Computed values

Compound  Space group  System  Functional  Result  lab value
Cs$_5$SbO$_5$  Pna2$_1$  -  r2SCAN  crystal density 4.80 g/cm3; signed distance to the hull of all other phases (positive above) 18 meV/atom; cohesive energy E$_c$ 3.36 eV atom⁻¹  -
Cu$_3$SbS$_3$  P2$_1$3  -  r²SCAN+rVV10  crystal density 4.68 g/cm3; signed distance to the hull of all other phases (positive above) 101 meV/atom; cohesive energy E$_c$ 3.70 eV atom⁻¹  Cu3SbS3 (skinnerite, P21/c): density 5.1 g/cm³ (calculated from X-ray cell)
AgSbO$_3$  Pn$\bar{3}$  -  r2SCAN  crystal density 6.65 g/cm3; signed distance to the hull of all other phases (positive above) 51 meV/atom  -
Te$_{24}$O$_{49}$  P1  -  r²SCAN+rVV10  crystal density 5.82 g/cm3; signed distance to the hull of all other phases (positive above) 36 meV/atom; cohesive energy E$_c$ 3.80 eV atom⁻¹  -
Na$_2$Dy$_8$Ge$_6$O$_{24}$(O$_2$)  P$\bar{3}$  -  r2SCAN  crystal density 6.84 g/cm3; signed distance to the hull of all other phases (positive above) 67 meV/atom  -
ScRhO3  Pnma  -  r2SCAN  crystal density 6.27 g/cm3; signed distance to the hull of all other phases (positive above) 22 meV/atom; cohesive energy E$_c$ 5.95 eV atom⁻¹  -
Ti$_2$Pt$_2$PbSn  P$\bar{4}$m2  -  r²SCAN+rVV10  crystal density 11.19 g/cm3; signed distance to the hull of all other phases (positive above) 31 meV/atom; cohesive energy E$_c$ 5.51 eV atom⁻¹  -
Ca4Ni11FeO16  P-1  -  r²SCAN+U  crystal density 5.70 g/cm3; signed distance to the hull of all other phases (positive above) 50 meV/atom  -
Pd5Pt3As16  P-1  no spin  r²SCAN+rVV10  crystal density 8.91 g/cm3; cohesive energy E$_c$ 4.18 eV atom⁻¹; density of states at the Fermi level 0.043 per eV per atom  -
Cs$_3$Cu$_2$AlMo$_4$O$_{16}$  I$\bar{4}$2d  -  r²SCAN+U  crystal density 4.33 g/cm3; signed distance to the hull of all other phases (positive above) 20 meV/atom  -
NbO(PO$_4$)  P2$_1$2$_1$2$_1$  -  r²SCAN+rVV10  crystal density 3.45 g/cm3; signed distance to the hull of all other phases (positive above) 17 meV/atom; cohesive energy E$_c$ 6.20 eV atom⁻¹  -
RbScO2  P63/mmc  -  r2SCAN  crystal density 4.61 g/cm3; signed distance to the hull of all other phases (positive above) -27 meV/atom; cohesive energy E$_c$ 5.55 eV atom⁻¹  -
AcCuTeS  P2$_1$/c  -  r²SCAN+rVV10  crystal density 7.48 g/cm3; signed distance to the hull of all other phases (positive above) -10 meV/atom; cohesive energy E$_c$ 4.91 eV atom⁻¹  -
Ba$_2$PdGeSi$_2$  Pmm2  -  r²SCAN+rVV10  crystal density 5.44 g/cm3; signed distance to the hull of all other phases (positive above) 28 meV/atom; cohesive energy E$_c$ 4.43 eV atom⁻¹; density of states at the Fermi level 0.42 per eV per atom  -
Mg$_2$SeS  Pnma  -  SCAN  crystal density 2.66 g/cm3  -
Hf$_7$SnO$_{16}$  P1  -  r2SCAN  crystal density 9.71 g/cm3; signed distance to the hull of all other phases (positive above) 31 meV/atom; cohesive energy E$_c$ 7.41 eV atom⁻¹  -